HSE06 run on Sn₅InGe₆Si₄ (space group P1), near configuration (remark: doubtful: it includes the strain energy of another functional's geometry) finished: energy change ΔE on forming the pair from isolated defects = 0.044 eV
CHGNet 0.3.0 (machine-learned potential) run on In₂₅Tl₂Pd₁₈ (space group R3m), pair in the far arrangement finished: energy change ΔE on forming the pair from isolated defects = 0.018 eV
MS-PBEl run on Ga₁₄Se₇Bi₂Te₁₂ (space group P1), pair in the far arrangement (remark: doubtful: it includes the strain energy of another functional's geometry) finished: energy change ΔE on forming the pair from isolated defects = -0.146 eV
PBEsol run on Hg5BiTe6 (space group P1), far pair (remark: doubtful) finished: energy change ΔE on forming the pair from isolated defects = -0.553 eV
PBEsol run on Ga₂In₆P₂As₅Te (space group P3m1), pair in the far arrangement (remark: doubtful) finished: energy change ΔE on forming the pair from isolated defects = 0.278 eV
PBE0 run on FeGe5N6O3 (space group P1), far pair (remark: doubtful: it includes the strain energy of another functional's geometry) finished: energy change ΔE on forming the pair from isolated defects = -0.035 eV
PET-OMat-S (machine-learned potential) run on Pt₄Rh₅CuRu₁₀ (space group P3m1), pair in the far arrangement finished: energy change ΔE on forming the pair from isolated defects = 0.029 eV
r2SCAN+D3(BJ)-ATM+SOC run on In₇HfPt₁₂ (space group P6̄m2), near configuration (remark: doubtful: it includes the strain energy of another functional's geometry) finished: energy change ΔE on forming the pair from isolated defects = -0.157 eV